DFT results

According to r2SCAN+rVV10, SiMe2(NMe2)2 adsorbed on α-cristobalite SiO2(101) with 4.9 Si-CH3 per nm² (molecularly adsorbed at 0.61 per nm²) has a deformation energy of the surface of 0.05 eV, a deformation energy of the adsorbate of 0.03 eV, an interaction energy of the deformed adsorbate and surface of -0.57 eV and a nonlocal dispersion term of the adsorption energy of -0.43 eV.
At the r2SCAN+rVV10 level, HfI₄ on OH/H-terminated Si(100)-(2×1), one of each per dimer, with the OH groups all on one side of the dimer row (molecularly adsorbed at 0.85 per nm²) shows a deformation energy of the surface of 0.41 eV, a deformation energy of the adsorbate of 1.05 eV, an interaction energy of the deformed adsorbate and surface of -2.52 eV, a nonlocal dispersion term of the adsorption energy of -0.57 eV, a zero-point energy change on adsorption of 0.01 eV and a highest harmonic wavenumber of the adsorbate of 206 cm-1.
According to r2SCAN+rVV10, SiH(NMe2)3 adsorbed on amorphous InGaZnO4 with 6.9 OH per nm² (molecularly adsorbed at 0.86 per nm²) (remark: one small patch, and a learned potential made the glass; the surface is metastable, as it has a lower form; at best metastable, as a reacted form is lower in r2SCAN+rVV10) has a deformation energy of the surface of 1.18 eV, a deformation energy of the adsorbate of 1.60 eV, an interaction energy of the deformed adsorbate and surface of -4.00 eV and a nonlocal dispersion term of the adsorption energy of -0.75 eV.
According to r2SCAN+rVV10, dicobalt hexacarbonyl tert-butylacetylene adsorbed on a free monolayer of MoS2, with one top S in 16 missing (molecularly adsorbed at 0.72 per nm²) has a deformation energy of the surface of 0.00 eV, a deformation energy of the adsorbate of 0.01 eV, an interaction energy of the deformed adsorbate and surface of -0.90 eV and a nonlocal dispersion term of the adsorption energy of -0.73 eV.
According to r2SCAN+rVV10, BCl₃ on amorphous Si₃N₄ bearing NH₂ and NH at 4.3 and 4.3 per nm², respectively (molecularly adsorbed at 0.86 per nm²) (remark: one small patch, and a learned potential made the glass; the surface is metastable, as it has a lower form) has a deformation energy of the surface of 0.73 eV, a deformation energy of the adsorbate of 1.61 eV, an interaction energy of the deformed adsorbate and surface of -4.12 eV, a nonlocal dispersion term of the adsorption energy of -0.36 eV, a zero-point energy change on adsorption of 0.03 eV and a highest harmonic wavenumber of the adsorbate of 951 cm-1.
According to r2SCAN+rVV10, Si₂H₆/Si₀.₅Ge₀.₅(100)-p(2×2), bare surface, buckled dimers (molecularly adsorbed at 0.82 per nm²) (remark: one random arrangement of the alloy; at best metastable, as a reacted form is lower in r2SCAN+rVV10) has a deformation energy of the surface of 0.08 eV, a deformation energy of the adsorbate of 0.10 eV, an interaction energy of the deformed adsorbate and surface of -0.81 eV and a nonlocal dispersion term of the adsorption energy of -0.28 eV.
According to r2SCAN+rVV10, N₂H₄ adsorbed on TiN(111) terminated by a NH monolayer that continues the N sublattice (molecularly adsorbed at 1.08 per nm²) (remark: an idealized termination) has a deformation energy of the surface of 0.05 eV, a deformation energy of the adsorbate of 0.00 eV, an interaction energy of the deformed adsorbate and surface of -0.43 eV, a nonlocal dispersion term of the adsorption energy of -0.17 eV, a zero-point energy change on adsorption of 0.04 eV and a highest harmonic wavenumber of the adsorbate of 3545 cm-1.
According to r2SCAN+rVV10, octafluorocyclobutane adsorbed on bare θ-TaN(0001), ending in Ta (molecularly adsorbed at 1.12 per nm²) (remark: the surface is metastable, as it has a lower form; at best metastable, as a reacted form is lower in r2SCAN+rVV10) has a deformation energy of the surface of 0.00 eV, a deformation energy of the adsorbate of 0.01 eV, an interaction energy of the deformed adsorbate and surface of -0.38 eV and a nonlocal dispersion term of the adsorption energy of -0.32 eV.
At the r2SCAN+rVV10 level, MoO₂Cl₂ on the bare iridium (111) surface (molecularly adsorbed at 0.98 per nm²) (remark: partly dissociated, with a bond stretched by over 18%; at best metastable, as a reacted form is lower in r2SCAN+rVV10) shows a deformation energy of the surface of 0.27 eV, a deformation energy of the adsorbate of 3.77 eV, an interaction energy of the deformed adsorbate and surface of -6.37 eV, a nonlocal dispersion term of the adsorption energy of -0.73 eV, a zero-point energy change on adsorption of 0.01 eV and a highest harmonic wavenumber of the adsorbate of 994 cm-1.
According to r2SCAN+rVV10, Hf(OMe)4 adsorbed on Co(0001), with a full layer of H in fcc hollows (coverage 1.19 per nm², intact) has a deformation energy of the surface of 0.01 eV, a deformation energy of the adsorbate of 0.07 eV, an interaction energy of the deformed adsorbate and surface of -0.79 eV and a nonlocal dispersion term of the adsorption energy of -0.60 eV.
According to r2SCAN+rVV10, Mo(CO)₆ adsorbate on non-crystalline HfO₂ with an areal density of 6.7 OH groups per nm² (molecularly adsorbed at 0.84 per nm²) (remark: one small patch, and a learned potential made the glass) has a deformation energy of the surface of 0.02 eV, a deformation energy of the adsorbate of 0.02 eV, an interaction energy of the deformed adsorbate and surface of -0.78 eV and a nonlocal dispersion term of the adsorption energy of -0.52 eV.
At the r2SCAN+rVV10 level, (2,4-dimethylpentadienyl)(ethylcyclopentadienyl)ruthenium adsorbed on hydroxylated anatase TiO2(001), with 4.7 terminal OH per nm² (molecularly adsorbed at 0.78 per nm²) (remark: the real surface's reconstruction is left out) shows a deformation energy of the surface of 0.10 eV, a deformation energy of the adsorbate of 0.06 eV, an interaction energy of the deformed adsorbate and surface of -1.29 eV and a nonlocal dispersion term of the adsorption energy of -0.58 eV.
According to r2SCAN+rVV10, MoO2Cl2 adsorbed on bare Ti(0001) (coverage 0.84 per nm², intact) (remark: partly dissociated, with a bond stretched by over 18%; the slab's magnetism is unchecked; the slab's magnetism is probably much exaggerated) has a deformation energy of the surface of 0.60 eV, a deformation energy of the adsorbate of 8.85 eV, an interaction energy of the deformed adsorbate and surface of -18.94 eV, a nonlocal dispersion term of the adsorption energy of -0.63 eV, a zero-point energy change on adsorption of 0.01 eV and a highest harmonic wavenumber of the adsorbate of 544 cm-1.
According to r2SCAN+rVV10, HfF₄ on Ru(0001) bearing a (2×2) quarter layer of O at hcp sites (molecularly adsorbed at 0.99 per nm²) has a deformation energy of the surface of 0.30 eV, a deformation energy of the adsorbate of 1.04 eV, an interaction energy of the deformed adsorbate and surface of -2.92 eV, a nonlocal dispersion term of the adsorption energy of -0.46 eV, a zero-point energy change on adsorption of 0.01 eV and a highest harmonic wavenumber of the adsorbate of 656 cm-1.
According to r2SCAN+rVV10, AlMe2Cl adsorbed on AlN(0001), with OH on three in four of the top Al atoms and H2O on the rest (molecularly adsorbed at 1.00 per nm²) (remark: the slab has an unscreened polarization field; the surface is metastable, as it has a lower form) has a deformation energy of the surface of 0.88 eV, a deformation energy of the adsorbate of 0.74 eV, an interaction energy of the deformed adsorbate and surface of -3.40 eV and a nonlocal dispersion term of the adsorption energy of -0.35 eV.
At the r2SCAN+rVV10 level, C₂H₂ on the bare molybdenum (110) surface (molecularly adsorbed at 0.89 per nm²) shows a deformation energy of the surface of 0.11 eV, a deformation energy of the adsorbate of 3.61 eV, an interaction energy of the deformed adsorbate and surface of -8.19 eV, a nonlocal dispersion term of the adsorption energy of -0.27 eV, a zero-point energy change on adsorption of 0.06 eV and a highest harmonic wavenumber of the adsorbate of 3023 cm-1.